Calculated properties

formula	symmetry	case	method	remark	result
Cd₂HgTe₃	Cmc2₁	-	HSE	-	calculated band gap 1.01 eV
Ti₂RuAl₃ (10-10) surface	P6₃/mmc	film 8.8 angstroms in thickness	vdW-DF3-opt2	doubtful: it includes the strain energy of another functional's geometry	surface energy 1.74 J/m²